When CH₃CH₂CHCH₂ on the (211) surface of rhodium is calculated with rev-vdW-DF2, the d(C_ads–Rh_surf), shortest is 2.11 Å, the d(H_ads–Rh_surf), shortest is 1.97 Å and the maximum C-C bond length within the adsorbate is 1.53 Å.